With transition-state theory on r²SCAN+rVV10, we obtain for the ligand transfer F* + SiCl3(CH3) → Cl* + SiFCl2(CH3), which hands Cl to a top Sn atom (originally bonded to 6 F) on SnF4(001) (1.65 nm² cell) (remark: this method missed its lab check on barriers) a log10 of the rate of crossing the barrier in s⁻¹ (from the gas at 1 Torr, per free site, 150 °C) of -6.5, a log10 of the rate of crossing the barrier in s⁻¹ (from the gas at 1 Torr, per free site, 250 °C) of -5.3, a log10 of the rate of crossing the barrier in s⁻¹ (from the gas at 1 Torr, per free site, 350 °C) of -4.4, a log10 of the rate constant of crossing the barrier in s⁻¹ (from the adsorbed state, 150 °C) of 1.1, a log10 of the rate constant of crossing the barrier in s⁻¹ (from the adsorbed state, 250 °C) of 3.1 and a log10 of the rate constant of crossing the barrier in s⁻¹ (from the adsorbed state, 350 °C) of 4.4. Calculations on the reaction O-H* + InMe3 → O-InMe2* + CH4 (first ligand exchange) on trimethylsilylated α-cristobalite SiO2(101), with 2.4 OSiMe3 and 2.4 OH per nm² (simulation box cross-sectional area: 1.63 nm2) with transition-state theory on HSE06-D3(BJ)//r²SCAN+rVV10 with a CCSD(T) cluster correction (remark: r2SCAN+rVV10 missed its lab check on barriers) yield a log10 of the rate of crossing the barrier in s⁻¹ (from the gas at 1 Torr, per free site, 100 °C) of -3.1, a log10 of the rate of crossing the barrier in s⁻¹ (from the gas at 1 Torr, per free site, 200 °C) of -2.6, a log10 of the rate of crossing the barrier in s⁻¹ (from the gas at 1 Torr, per free site, 300 °C) of -2.3, a log10 of the rate of crossing the barrier in s⁻¹ (from the gas at 1 Torr, per free site, 400 °C) of -2.0, a log10 of the rate constant of crossing the barrier in s⁻¹ (from the adsorbed state, 100 °C) of 1.5 and a log10 of the rate constant of crossing the barrier in s⁻¹ (from the adsorbed state, 200 °C) of 3.8. With transition-state theory on r²SCAN+rVV10, we obtain for the reaction Zn(CH3)2(g) → ZnCH3* + CH3* (dissociative adsorption; ZnCH3 goes to the Sb atom and CH3 to the In atom) at two bonded surface atoms (bare In and bare Sb) on bare InSb(110) (slab model with a 1.80 nm² lateral cell) (remark: this method missed its lab check on barriers; a lower path may exist) a log10 of the rate of crossing the barrier in s⁻¹ (from the gas at 1 Torr, per free site, 300 °C) of 2.8, a log10 of the rate of crossing the barrier in s⁻¹ (from the gas at 1 Torr, per free site, 400 °C) of 2.7, a log10 of the rate of crossing the barrier in s⁻¹ (from the gas at 1 Torr, per free site, 500 °C) of 2.6, a log10 of the rate constant of crossing the barrier in s⁻¹ (from the adsorbed state, 300 °C) of 7.7, a log10 of the rate constant of crossing the barrier in s⁻¹ (from the adsorbed state, 400 °C) of 8.5 and a log10 of the rate constant of crossing the barrier in s⁻¹ (from the adsorbed state, 500 °C) of 9.0. Calculations on the reaction Si2H6(g) → Si2H5* + H* (dissociative adsorption) at neighbouring atoms of two dimers in one row (bare Ge and bare Ge) on clean Ge(001)-(2×1) (slab model with a 2.56 nm² lateral cell) with transition-state theory on rev-vdW-DF2//r²SCAN+rVV10 (remark: r2SCAN+rVV10 missed its lab check on barriers) yield a log10 of the rate of crossing the barrier in s⁻¹ (from the gas at 1 Torr, per free site, 300 °C) of 0.2, a log10 of the rate of crossing the barrier in s⁻¹ (from the gas at 1 Torr, per free site, 400 °C) of 0.3, a log10 of the rate of crossing the barrier in s⁻¹ (from the gas at 1 Torr, per free site, 500 °C) of 0.4, a log10 of the rate constant of crossing the barrier in s⁻¹ (from the adsorbed state, 300 °C) of 7.2, a log10 of the rate constant of crossing the barrier in s⁻¹ (from the adsorbed state, 400 °C) of 7.8 and a log10 of the rate constant of crossing the barrier in s⁻¹ (from the adsorbed state, 500 °C) of 8.3. Calculations on the reaction SiH3Cl(g) → SiH2Cl* + H* (dissociative adsorption) at the two atoms of the upper terrace's last dimer (bare Si and bare Si) on stepped Si(001)-(2×1) with rebonded SB steps, H-terminated except at the reaction site (slab model with a 4.73 nm² lateral cell) with transition-state theory on HSE06-D3(BJ)//r²SCAN+rVV10 with a CCSD(T) cluster correction (remark: r2SCAN+rVV10 missed its lab check on barriers) yield a log10 of the rate of crossing the barrier in s⁻¹ (from the gas at 1 Torr, per free site, 400 °C) of 0.0, a log10 of the rate of crossing the barrier in s⁻¹ (from the gas at 1 Torr, per free site, 600 °C) of 0.4, a log10 of the rate of crossing the barrier in s⁻¹ (from the gas at 1 Torr, per free site, 800 °C) of 0.8, a log10 of the rate of crossing the barrier in s⁻¹ (from the gas at 1 Torr, per free site, 1000 °C) of 1.0, a log10 of the rate constant of crossing the barrier in s⁻¹ (from the adsorbed state, 400 °C) of 7.1 and a log10 of the rate constant of crossing the barrier in s⁻¹ (from the adsorbed state, 600 °C) of 8.0. Calculations on the etch step (*N)2(*NH)SiF + H2O(g) → (*N)2SiF(OH)···*NH2 (H2O adding across the Si-N back bond (to *NH)) on amorphous Si3N4 with 4.3 F and 4.3 NH per nm² (at the Si that starts bonded to F at 1.59, N at 1.69, N at 1.80 and N at 1.84 Å, 1.16 nm² cell) with transition-state theory on rev-vdW-DF2//r²SCAN+rVV10 (remark: r2SCAN+rVV10 missed its lab check on barriers; its edge-sharing tetrahedra may be unusually reactive; one patch of a glass that a learned potential made; one site of one small amorphous model; the surface is metastable, as it has a lower form) yield a log10 of the rate of crossing the barrier in s⁻¹ (from the gas at 1 Torr, per free site, 25 °C) of -20.0, a log10 of the rate of crossing the barrier in s⁻¹ (from the gas at 1 Torr, per free site, 250 °C) of -10.7, a log10 of the rate of crossing the barrier in s⁻¹ (from the gas at 1 Torr, per free site, 600 °C) of -5.7, a log10 of the rate constant of crossing the barrier in s⁻¹ (from the adsorbed state, 25 °C) of -18.2, a log10 of the rate constant of crossing the barrier in s⁻¹ (from the adsorbed state, 250 °C) of -5.2 and a log10 of the rate constant of crossing the barrier in s⁻¹ (from the adsorbed state, 600 °C) of 1.6. Calculations on the reaction H(g) + F* → HF(g) (abstraction by a radical) at a surface Si atom on otherwise H-covered (11-20) surface of 4H-SiC (neighbouring C site occupied by H, cell area 1.07 nm²) with transition-state theory on r²SCAN+rVV10 (remark: this method missed its lab check on barriers; a barrierless path may exist; a lower path may exist) yield a log10 of the rate of crossing the barrier in s⁻¹ (from the gas at 1 Torr, per free site, 1100 °C) of 0.4, a log10 of the rate of crossing the barrier in s⁻¹ (from the gas at 1 Torr, per free site, 1350 °C) of 1.3 and a log10 of the rate of crossing the barrier in s⁻¹ (from the gas at 1 Torr, per free site, 1600 °C) of 2.0. Calculations on the reaction Bi(CH3)3(g) → Bi(CH3)2* + CH3* (dissociative adsorption; Bi(CH3)2 goes to the P atom and CH3 to the Ga atom) at two bonded surface atoms (bare Ga and bare P) on clean GaP(110) (1.25 nm² cell) with transition-state theory on r²SCAN+rVV10 (remark: this method missed its lab check on barriers) yield a log10 of the rate of crossing the barrier in s⁻¹ (from the gas at 1 Torr, per free site, 400 °C) of -0.7, a log10 of the rate of crossing the barrier in s⁻¹ (from the gas at 1 Torr, per free site, 550 °C) of -0.4, a log10 of the rate of crossing the barrier in s⁻¹ (from the gas at 1 Torr, per free site, 700 °C) of -0.1, a log10 of the rate constant of crossing the barrier in s⁻¹ (from the adsorbed state, 400 °C) of 4.0, a log10 of the rate constant of crossing the barrier in s⁻¹ (from the adsorbed state, 550 °C) of 5.5 and a log10 of the rate constant of crossing the barrier in s⁻¹ (from the adsorbed state, 700 °C) of 6.5. With transition-state theory on rev-vdW-DF2//r²SCAN+rVV10, we obtain for the reaction O-H* + SnCl4 → O-SnCl3* + HCl (first ligand exchange) on hydroxylated bixbyite In2O3(111), with 3.4 bridging OH per nm² (1.78 nm² cell) (remark: r2SCAN+rVV10 missed its lab check on barriers; a lower path may exist; the products lie above the transition state) a log10 of the rate of crossing the barrier in s⁻¹ (from the gas at 1 Torr, per free site, 400 °C) of 2.9, a log10 of the rate constant of crossing the barrier in s⁻¹ (from the adsorbed state, 100 °C) of -2.9, a log10 of the rate constant of crossing the barrier in s⁻¹ (from the adsorbed state, 200 °C) of 0.6, a log10 of the rate constant of crossing the barrier in s⁻¹ (from the adsorbed state, 300 °C) of 2.8 and a log10 of the rate constant of crossing the barrier in s⁻¹ (from the adsorbed state, 400 °C) of 4.4. Calculations on the etch step NF3(g) → F (on 1 W) + NF2 (on 1 O) (NF3 breaking its N-F bond) on bare monoclinic WO3(001) (1.08 nm² cell) with transition-state theory on ωB97M-V//r²SCAN+rVV10 (remark: not checked against measurements) yield a log10 of the rate of crossing the barrier in s⁻¹ (from the gas at 1 Torr, per free site, 25 °C) of -14.6, a log10 of the rate of crossing the barrier in s⁻¹ (from the gas at 1 Torr, per free site, 250 °C) of -7.8, a log10 of the rate of crossing the barrier in s⁻¹ (from the gas at 1 Torr, per free site, 600 °C) of -4.0, a log10 of the rate constant of crossing the barrier in s⁻¹ (from the adsorbed state, 25 °C) of -10.1, a log10 of the rate constant of crossing the barrier in s⁻¹ (from the adsorbed state, 250 °C) of -0.4 and a log10 of the rate constant of crossing the barrier in s⁻¹ (from the adsorbed state, 600 °C) of 4.7. Calculations on the etch step (*C)3CF + F(g) → (*C)2CF2 + *C• (F• breaking the C-C back bond) on fully fluorine-covered diamond(111), a single F on each outermost C (periodic surface cell, 0.88 nm² in area) with transition-state theory on r²SCAN+rVV10 (remark: this method missed its lab check on barriers; semilocal DFT tends to lower or remove radicals' barriers) yield a log10 of the rate of crossing the barrier in s⁻¹ (from the gas at 1 Torr, per free site, 25 °C) of -86.8, a log10 of the rate of crossing the barrier in s⁻¹ (from the gas at 1 Torr, per free site, 250 °C) of -47.9, a log10 of the rate of crossing the barrier in s⁻¹ (from the gas at 1 Torr, per free site, 600 °C) of -27.1 and a log10 of the rate constant of crossing the barrier in s⁻¹ (from the adsorbed state, 25 °C) of -80.7. With transition-state theory on rev-vdW-DF2//r²SCAN+rVV10, we obtain for the etch step *Mg + *OH + HF(g) → *Mg-F + H2O(g) (HF turning OH into H2O) on hydroxylated MgO(111) with 13.1 bridging OH per nm² (simulation box with 0.91 nm² in-plane area) (remark: not checked against measurements; the saddle may be that of another motion) a log10 of the rate of crossing the barrier in s⁻¹ (from the gas at 1 Torr, per free site, 250 °C) of 0.9, a log10 of the rate of crossing the barrier in s⁻¹ (from the gas at 1 Torr, per free site, 600 °C) of 1.9, a log10 of the rate constant of crossing the barrier in s⁻¹ (from the adsorbed state, 25 °C) of -5.0, a log10 of the rate constant of crossing the barrier in s⁻¹ (from the adsorbed state, 250 °C) of 2.9 and a log10 of the rate constant of crossing the barrier in s⁻¹ (from the adsorbed state, 600 °C) of 7.1. With transition-state theory on HSE06-D3(BJ)//r²SCAN+rVV10, we obtain for the etch step SF6(g) → 2 F (each on 1 In) + SF4 (near the surface, with no covalent bond to it) (SF6 breaking its S-F bond) on pristine InP(110) surface (periodic surface cell, 1.47 nm² in area) (remark: not checked against measurements; a spin crossing wasn't calculated) a log10 of the rate of crossing the barrier in s⁻¹ (from the gas at 1 Torr, per free site, 25 °C) of -13.9, a log10 of the rate of crossing the barrier in s⁻¹ (from the gas at 1 Torr, per free site, 250 °C) of -6.2, a log10 of the rate of crossing the barrier in s⁻¹ (from the gas at 1 Torr, per free site, 600 °C) of -1.7, a log10 of the rate constant of crossing the barrier in s⁻¹ (from the adsorbed state, 25 °C) of -7.9, a log10 of the rate constant of crossing the barrier in s⁻¹ (from the adsorbed state, 250 °C) of 1.5 and a log10 of the rate constant of crossing the barrier in s⁻¹ (from the adsorbed state, 600 °C) of 6.6. With transition-state theory on RPBE//r²SCAN+rVV10, we obtain for the reaction O-TiCl3* + H2O → O-TiCl2(OH)* + HCl (co-reactant's ligand exchange; following O-H* + TiCl4 → O-TiCl3* + HCl; the grafted Ti is bonded to one O and two OH of the surface) on hydroxylated α-Al2O3(0001) (15.3 bridging OH nm⁻²) (simulation box cross-sectional area: 1.37 nm2) (remark: r2SCAN+rVV10 missed its lab check on barriers) a log10 of the rate of crossing the barrier in s⁻¹ (from the gas at 1 Torr, per free site, 100 °C) of -6.2, a log10 of the rate of crossing the barrier in s⁻¹ (from the gas at 1 Torr, per free site, 200 °C) of -4.5, a log10 of the rate of crossing the barrier in s⁻¹ (from the gas at 1 Torr, per free site, 300 °C) of -3.4, a log10 of the rate of crossing the barrier in s⁻¹ (from the gas at 1 Torr, per free site, 400 °C) of -2.6, a log10 of the rate constant of crossing the barrier in s⁻¹ (from the adsorbed state, 100 °C) of 0.4 and a log10 of the rate constant of crossing the barrier in s⁻¹ (from the adsorbed state, 200 °C) of 2.8. Calculations on the reaction InCH3(g) + H* → InH(CH3)* (insertion in a surface bond) at a surface N atom on GaN(000-1) with adsorbed H (H coverage of 3/4 monolayer, surface supercell of 1.05 nm²) with transition-state theory on ωB97M-V//r²SCAN+rVV10 (remark: not checked against measurements) yield a log10 of the rate of crossing the barrier in s⁻¹ (from the gas at 1 Torr, per free site, 700 °C) of -0.4, a log10 of the rate of crossing the barrier in s⁻¹ (from the gas at 1 Torr, per free site, 900 °C) of 0.2, a log10 of the rate of crossing the barrier in s⁻¹ (from the gas at 1 Torr, per free site, 1100 °C) of 0.6, a log10 of the rate constant of crossing the barrier in s⁻¹ (from the adsorbed state, 700 °C) of 4.6, a log10 of the rate constant of crossing the barrier in s⁻¹ (from the adsorbed state, 900 °C) of 6.1 and a log10 of the rate constant of crossing the barrier in s⁻¹ (from the adsorbed state, 1100 °C) of 7.2. With transition-state theory on rev-vdW-DF2//r²SCAN+rVV10, we obtain for the reaction OH* + H2O2 → OOH* + H2O (surface group's replacement) on hydroxylated (010) surface of β-Ga2O3 with terminal and bridging OH densities of 5.8 and 5.8 nm⁻², respectively (slab model with a 1.37 nm² lateral cell) (remark: not checked against measurements; the products lie above the transition state) a log10 of the rate of crossing the barrier in s⁻¹ (from the gas at 1 Torr, per free site, 400 °C) of 4.7, a log10 of the rate constant of crossing the barrier in s⁻¹ (from the adsorbed state, 100 °C) of 8.5, a log10 of the rate constant of crossing the barrier in s⁻¹ (from the adsorbed state, 200 °C) of 9.3, a log10 of the rate constant of crossing the barrier in s⁻¹ (from the adsorbed state, 300 °C) of 9.9 and a log10 of the rate constant of crossing the barrier in s⁻¹ (from the adsorbed state, 400 °C) of 10.3. Calculations on the ligand transfer F* + HCl → Cl* + HF, which hands Cl to a top Hf atom (originally bonded to 6 F) on HfF4(-111) (1.78 nm² cell) with transition-state theory on HSE06-D3(BJ)//r²SCAN+rVV10 (remark: r2SCAN+rVV10 missed its lab check on barriers; the barrier may be largely the molecule's release from another site; the products lie above the transition state) yield a log10 of the rate of crossing the barrier in s⁻¹ (from the gas at 1 Torr, per free site, 150 °C) of 2.1, a log10 of the rate of crossing the barrier in s⁻¹ (from the gas at 1 Torr, per free site, 250 °C) of 2.1, a log10 of the rate of crossing the barrier in s⁻¹ (from the gas at 1 Torr, per free site, 350 °C) of 2.1, a log10 of the rate constant of crossing the barrier in s⁻¹ (from the adsorbed state, 150 °C) of 8.3, a log10 of the rate constant of crossing the barrier in s⁻¹ (from the adsorbed state, 250 °C) of 9.1 and a log10 of the rate constant of crossing the barrier in s⁻¹ (from the adsorbed state, 350 °C) of 9.7. With transition-state theory on HSE06-D3(BJ)//r²SCAN+rVV10, we obtain for the reaction O-In(acac)2* + H2O → O-In(OH)(acac)* + Hacac (co-reactant's ligand exchange; following O-H* + In(acac)3 → O-In(acac)2* + Hacac; the grafted In is bonded to one O and one OH of the surface) on OH-covered wurtzite ZnO(0001) with 5.6 bridging OH groups per nm² (slab model with a 1.08 nm² lateral cell) (remark: r2SCAN+rVV10 missed its lab check on barriers; a lower path may exist; the polar slab has an unscreened field; the products lie above the transition state) a log10 of the rate of crossing the barrier in s⁻¹ (from the gas at 1 Torr, per free site, 200 °C) of 1.7, a log10 of the rate of crossing the barrier in s⁻¹ (from the gas at 1 Torr, per free site, 300 °C) of 1.7, a log10 of the rate of crossing the barrier in s⁻¹ (from the gas at 1 Torr, per free site, 400 °C) of 1.7, a log10 of the rate constant of crossing the barrier in s⁻¹ (from an intermediate, 100 °C) of -0.2, a log10 of the rate constant of crossing the barrier in s⁻¹ (from an intermediate, 200 °C) of 2.7 and a log10 of the rate constant of crossing the barrier in s⁻¹ (from an intermediate, 300 °C) of 4.6. Calculations on the reaction SiH4(g) → SiH3* + H* (dissociative adsorption; SiH3 goes to the In atom and H to the N atom) at two top atoms that face each other across a trough (bare In and bare N) on clean InN(10-10) (1.61 nm² cell) with transition-state theory on rev-vdW-DF2//r²SCAN+rVV10 (remark: r2SCAN+rVV10 missed its lab check on barriers; a lower path may exist) yield a log10 of the rate of crossing the barrier in s⁻¹ (from the gas at 1 Torr, per free site, 400 °C) of 2.7, a log10 of the rate of crossing the barrier in s⁻¹ (from the gas at 1 Torr, per free site, 550 °C) of 2.9, a log10 of the rate of crossing the barrier in s⁻¹ (from the gas at 1 Torr, per free site, 700 °C) of 3.0, a log10 of the rate constant of crossing the barrier in s⁻¹ (from the adsorbed state, 400 °C) of 9.7, a log10 of the rate constant of crossing the barrier in s⁻¹ (from the adsorbed state, 550 °C) of 10.2 and a log10 of the rate constant of crossing the barrier in s⁻¹ (from the adsorbed state, 700 °C) of 10.6. With transition-state theory on RPBE//r²SCAN+rVV10, we obtain for the reaction SiH3CH3(g) → SiH2CH3* + H* (dissociative adsorption; SiH2CH3 goes to the Ge atom and H to the Sn atom) at the two atoms of one dimer (bare Ge and bare Sn) on Ge(001)-(2×1):H surface, apart from the reacting sites (slab model with a 2.56 nm² lateral cell) (remark: r2SCAN+rVV10 missed its lab check on barriers) a log10 of the rate of crossing the barrier in s⁻¹ (from the gas at 1 Torr, per free site, 300 °C) of -8.0, a log10 of the rate of crossing the barrier in s⁻¹ (from the gas at 1 Torr, per free site, 400 °C) of -6.5 and a log10 of the rate of crossing the barrier in s⁻¹ (from the gas at 1 Torr, per free site, 500 °C) of -5.3. With transition-state theory on RPBE//r²SCAN+rVV10, we obtain for the reaction O-TaCl4* + H2O → O-TaCl3(OH)* + HCl (co-reactant's ligand exchange; following O-H* + TaCl5 → O-TaCl4* + HCl; the grafted Ta is bonded to two O of the surface) on hydroxylated m-HfO2(001) with 7.6 bridging OH per nm² (simulation box cross-sectional area: 1.06 nm2) (remark: r2SCAN+rVV10 missed its lab check on barriers; a higher saddle may lie on the way; the barrier may be largely the molecule's release from another site) a log10 of the rate of crossing the barrier in s⁻¹ (from the gas at 1 Torr, per free site, 300 °C) of 0.8, a log10 of the rate of crossing the barrier in s⁻¹ (from the gas at 1 Torr, per free site, 400 °C) of 1.3, a log10 of the rate constant of crossing the barrier in s⁻¹ (from the adsorbed state, 100 °C) of 4.1, a log10 of the rate constant of crossing the barrier in s⁻¹ (from the adsorbed state, 200 °C) of 6.3, a log10 of the rate constant of crossing the barrier in s⁻¹ (from the adsorbed state, 300 °C) of 7.7 and a log10 of the rate constant of crossing the barrier in s⁻¹ (from the adsorbed state, 400 °C) of 8.7. With transition-state theory on rev-vdW-DF2//r²SCAN+rVV10, we obtain for the reaction H2O(g) → OH* + H* (dissociative adsorption; OH goes to the Al atom and H to the Sb atom) at two bonded surface atoms (bare Al and bare Sb) on clean AlSb(110) (1.61 nm² cell) (remark: r2SCAN+rVV10 missed its lab check on barriers) a log10 of the rate of crossing the barrier in s⁻¹ (from the gas at 1 Torr, per free site, 400 °C) of 3.6, a log10 of the rate of crossing the barrier in s⁻¹ (from the gas at 1 Torr, per free site, 550 °C) of 3.4, a log10 of the rate of crossing the barrier in s⁻¹ (from the gas at 1 Torr, per free site, 700 °C) of 3.4, a log10 of the rate constant of crossing the barrier in s⁻¹ (from the adsorbed state, 400 °C) of 6.7, a log10 of the rate constant of crossing the barrier in s⁻¹ (from the adsorbed state, 550 °C) of 7.9 and a log10 of the rate constant of crossing the barrier in s⁻¹ (from the adsorbed state, 700 °C) of 8.7. Calculations on the etch step PF3(g) → F (on 1 Ni) + PF2 (on 1 O), which forms POF2, where the POF2 is held as an anion (PF3 breaking its P-F bond) on pristine NiO(100) surface (periodic surface cell, 1.38 nm² in area) with transition-state theory on RPBE//r²SCAN+rVV10 (remark: not checked against measurements; no Hubbard U) yield a log10 of the rate of crossing the barrier in s⁻¹ (from the gas at 1 Torr, per free site, 25 °C) of -13.8, a log10 of the rate of crossing the barrier in s⁻¹ (from the gas at 1 Torr, per free site, 250 °C) of -7.3 and a log10 of the rate of crossing the barrier in s⁻¹ (from the gas at 1 Torr, per free site, 600 °C) of -3.6. With transition-state theory on RPBE//r²SCAN+rVV10, we obtain for the reaction C3H8(g) → CH(CH3)2* + H* (dissociative adsorption; CH(CH3)2 goes to the Al atom and H to the N atom) at two top atoms that face each other across a trough (bare Al and bare N) on bare AlN (10-10) surface (simulation box cross-sectional area: 1.23 nm2) (remark: r2SCAN+rVV10 missed its lab check on barriers) a log10 of the rate of crossing the barrier in s⁻¹ (from the gas at 1 Torr, per free site, 1100 °C) of -0.9, a log10 of the rate of crossing the barrier in s⁻¹ (from the gas at 1 Torr, per free site, 1350 °C) of -0.4 and a log10 of the rate of crossing the barrier in s⁻¹ (from the gas at 1 Torr, per free site, 1600 °C) of 0.1. Calculations on the ligand transfer F* + SiCl3(CH3) → Cl* + SiFCl2(CH3), which hands Cl to a top La atom (originally bonded to 9 F) on LaF3(0001) (periodic surface cell, 1.33 nm² in area) with transition-state theory on RPBE//r²SCAN+rVV10 (remark: r2SCAN+rVV10 missed its lab check on barriers; other bonds change too; this method's largest rise lies between other states) yield a log10 of the rate of crossing the barrier in s⁻¹ (from the gas at 1 Torr, per free site, 150 °C) of -9.7, a log10 of the rate of crossing the barrier in s⁻¹ (from the gas at 1 Torr, per free site, 250 °C) of -7.7 and a log10 of the rate of crossing the barrier in s⁻¹ (from the gas at 1 Torr, per free site, 350 °C) of -6.3. Calculations on the etch step *YF3 + HF(g) → *YF3-F + H (on 1 O), where F is shared with Y (HF splitting its H-F bond) on fluorinated bixbyite Y2O3(111) at 9.3 F/nm² (simulation box with 1.94 nm² in-plane area) with transition-state theory on RPBE//r²SCAN+rVV10 (remark: not checked against measurements; the surface has many forms, and lower ones may exist) yield a log10 of the rate of crossing the barrier in s⁻¹ (from the gas at 1 Torr, per free site, 250 °C) of -4.3, a log10 of the rate of crossing the barrier in s⁻¹ (from the gas at 1 Torr, per free site, 600 °C) of -1.4, a log10 of the rate constant of crossing the barrier in s⁻¹ (from the adsorbed state, 25 °C) of -5.9, a log10 of the rate constant of crossing the barrier in s⁻¹ (from the adsorbed state, 250 °C) of 2.2 and a log10 of the rate constant of crossing the barrier in s⁻¹ (from the adsorbed state, 600 °C) of 6.5. With transition-state theory on r²SCAN+rVV10, we obtain for the reaction PH3(g) → PH2* + H* (dissociative adsorption; PH2 goes to the In atom and H to the As atom) at two bonded surface atoms (bare In and bare As) on bare GaAs(110) (slab model with a 1.35 nm² lateral cell) (remark: this method missed its lab check on barriers) a log10 of the rate of crossing the barrier in s⁻¹ (from the gas at 1 Torr, per free site, 400 °C) of -2.8, a log10 of the rate of crossing the barrier in s⁻¹ (from the gas at 1 Torr, per free site, 550 °C) of -1.7 and a log10 of the rate of crossing the barrier in s⁻¹ (from the gas at 1 Torr, per free site, 700 °C) of -1.0.